First-principles data

Within r2SCAN meta-GGA, 1/2[1-10](111) slip in cubic GaAs (F-43m) (shuffle-set slip, 10×10²⁰ conduction electrons per cubic centimeter) is found to have a Burgers vector magnitude of the slip of 4.008 Å.
gaseous GeCl2(Me-amd) (name: dichloro(N,N'-dimethylacetamidinato)germanium) was studied in ωB97M-V//ωB97X-D3(BJ) (remark: not checked against measurements), where its first adiabatic ionization energy equals 5.82 eV.
Within rev-vdW-DF2//r2SCAN+rVV10, the reaction SnH4(g) + H* → SnH3* + H2(g) (exchange with a surface group; the two bonds swap partners) at a surface Ge atom on H-passivated Ge(111) (1.25 nm² slab cell) (remark: not checked against measurements; other bonds change too; the product isn't quite the equation's) is found to have a ΔE_rxn from the separated reactants to the separated products of 0.14 eV, an energy of the adsorbed products relative to the separated reactants, before desorption of 0.11 eV and a product desorption energy of 0.04 eV.
Within r2SCAN+rVV10, the In adatom defect in free-standing monolayer phosphorene (remark: depends on the cell's size; a carrier spreads over the cell; not checked against measurements) is found to have a binding energy of the free neutral atom to the sheet (positive if bound) of 1.82 eV.
N_O in α-Al2O3 (R-3c) (q = +5, N relaxed off-site to a vacancy–interstitial-like geometry, no electron–phonon scattering, isotropic average) was studied in PBEsol (partly with r2SCAN force constants) + T-matrix and Boltzmann transport (remark: the same calculation in r2SCAN missed its lab check on dopants that give free carriers; the defect's scattering is probably a little low), where its phononic thermal conductivity at 300 K with 1 × 10¹⁷ defects per cubic centimeter equals 36.4 W/(m·K), its 300 K lattice thermal conductivity at a defect density of 1E18 cm-3 equals 36.2 W/(m·K), its κph (T = 300 K, n_def = 1 × 10¹⁹ cm⁻³) equals 33.9 W/(m·K), its phonon thermal conductivity at 300 K and a defect density of 1 × 10²⁰ cm⁻³ equals 23.5 W/(m·K) and its lattice thermal conductivity at 300 K for a defect concentration of 1 × 10²¹ cm⁻³ equals 11.0 W/(m·K).
A Ga atom (bonded to 6 O; 3.65 Å from the defect) at an O vacancy (charge 0; the missing O was bonded to 4 In; nearest metals In at 1.7 Å, In at 2.3 Å, In at 2.6 Å, In at 2.7 Å and Ga at 3.4 Å) in amorphous phase of In-Ga-Zn-O with 10:1:1 cation stoichiometry was studied in r2SCAN meta-GGA (remark: not checked against measurements; a learned potential made the glass; it may ionize in a larger cell; with the core hole its sign may differ), where its initial-state Ga 1s binding energy relative to the average for gallium in the defect-free film equals 0.04 eV and its change in the atom's initial-state Ga 1s binding energy on introducing the defect equals 0.14 eV.
Within r2SCAN ΔSCF on r2SCAN+rVV10 geometries, a C atom (in a molecule with no bond to the surface; bonded to 2 H, O and C) of intact adsorbed BuOH on (101)-oriented α-cristobalite SiO2 with a single-silanol surface concentration of 4.9 × 10¹⁴ cm⁻² (areal coverage of 0.61 per square nanometer) (remark: not checked against measurements) is found to have a core-level C 1s binding-energy shift (relative to C bonded to 2 H, O and C in gaseous BuOH) of 0.19 eV, an initial-state part of the C 1s shift (relative to C bonded to 2 H, O and C in gaseous BuOH) of 0.88 eV and a final-state (screening) part of the C 1s shift (relative to C bonded to 2 H, O and C in gaseous BuOH) of -0.69 eV.
An ordered monolayer of the alkyne C14H26 (R-C≡CH → RCC* + ½ H2, R = dodecyl) on pristine Ru(0001) was studied in r2SCAN+rVV10 on rev-vdW-DF2 geometries (remark: this kind of calculation missed its lab check), where its grafting density giving the lowest per-molecule energy (of 3.97, 4.54 and 5.29) equals 3.97 molecules/nm².
Within r2SCAN on HSE06 geometries, the (Vac_N–O_N) defect complex in β-Si3N4 (P63/m) (q = -1, S = 1/2, at the N site with 3 Si neighbors (avg. 1.73 Å) and the N site with 3 Si neighbors (avg. 1.74 Å), approximately Cs symmetry) is found to have an integrated spin density summed over all N sites of 0.24 electrons, an integrated spin density summed over all O sites of 0.03 electrons and an integrated spin density summed over all Si sites of 0.73 electrons.
*CHOH → *HCO + *H over Rh(111) was studied in rev-vdW-DF2, where its O-H bond length in the transition state (breaking bond) equals 1.45 Å, its rigid-slab imaginary frequency at the first-order saddle point, given as a positive number equals 815 1/cm, its net Bader charge of the adsorbate at the transition state equals 0.01 e and its ΔE_ZPE‡ for the forward reaction equals -0.18 eV.
rearranged F-containing amorphous HfO2 after adsorption of 5.0 HF/nm² (lateral cell area of 1.20 nm²) was studied in r2SCAN+rVV10 (remark: a rebuilt layer, which a real surface needn't reach; one patch of a glass that a learned potential made), where its number of broken back bonds per cell equals 9.
Within ωB97M-V//ωB97X-D3(BJ), gaseous SnPhCl3 (name: trichloro(phenyl)tin) is found to have a Cl 3p character of the added electron's orbital in the geometry-optimised anion of 36 %, a Sn 5s character of the added electron's orbital in the geometry-optimised anion of 28 %, a Sn 5p character of the added electron's orbital in the geometry-optimised anion of 24 %, a C 2p character of the added electron's orbital in the geometry-optimised anion of 6 % and an excess-electron orbital RMS radius (optimised anion) of 2.3 Å.
Within HSE06 hybrid DFT, N_i in baddeleyite (ZrO2) (charge 0, spin 1/2, about C1 symmetry, nucleus: O with 3 Zr at 2.05 to 2.17 Å, 2.52 Å from the atom with the most spin) (remark: this charge is never the stable one) is found to have an atomic p spin population ρp (PAW sphere) of 0.040 electrons.
Within r2SCAN with half a core hole, an O atom (neighbours Ga at 1.88 Å (which has 4 O), Ga at 1.94 Å (4 O), Zn at 2.18 Å (4 O), In at 2.31 Å (5 O); 2.68 Å from the defect) at an O vacancy (charge +2; the missing O was bonded to 1 In, 2 Ga and 1 Zn; nearest metals In at 2.2 Å, Zn at 2.4 Å, Ga at 2.5 Å, Ga at 2.8 Å and In at 3.1 Å) in melt-quenched amorphous InGaZnO4 (quench rate 3 K/ps) (1 eV line broadening, absolute energy scale set by the measured peak of ZnO) (remark: such values missed their lab check; a learned potential made the glass) is found to have an O K-edge absorption onset at a cross section of 0.25 Mb of 532.29 eV, an O K-edge XAS centroid (528–548 eV) of 538.87 eV, an energy position of peak 1 of 3 in the O K-edge X-ray absorption near-edge structure of 535.1 eV, an energy of the 2nd of 3 peaks in the O K-edge XANES of 538.3 eV and a photon energy at the 3rd of 3 O K-edge absorption maxima of 542.8 eV.
orthorhombic Rh2Si (Pnma) (stoichiometric composition) was studied in r2SCAN + transition-state theory with r2SCAN vibrations (remark: this method missed its lab check on diffusion in compounds; a lower path may exist), where its Ea(Df.u., ∥ a, 300 °C) for net transport of whole formula units, non-tracer equals 4.08 eV, its log10[Df.u. (cm² s⁻¹)] for net mass transport, not tracer diffusion, at 100 °C, ∥ a equals -54.4, its log10[Df.u. (cm² s⁻¹)] for net mass transport, not tracer diffusion, at 300 °C, ∥ a equals -35.2, its log10[Df.u. (cm² s⁻¹)] for net mass transport, not tracer diffusion, at 400 °C, ∥ a equals -29.9, its pre-exponential factor of the net-transport (non-tracer) diffusion coefficient of whole formula units along the a axis equals 4 cm²/s and its activation volume of the non-tracer, net-transport diffusivity of entire formula units in the [100] direction equals 1.28 atomic volumes.
Al(N(CH3)2)2Cl* on NiAl(110) with mixed Al/Ni termination was studied in rev-vdW-DF2, where its vibrational zero-point energy change accompanying adsorption equals 0.05 eV, its adsorbate net charge from Bader charge analysis equals -0.33 e, its ΔΦ upon adsorption (1 adsorbate per 0.94 nm²) equals -0.57 eV and its highest harmonic vibrational frequency of the adsorbate equals 3005 1/cm.